{"compound": "Li4Si2SeS5", "space_group": "Cm", "method": "PET-OMAD-S (machine-learned potential)", "volume [Å³ per atom]": 19.8}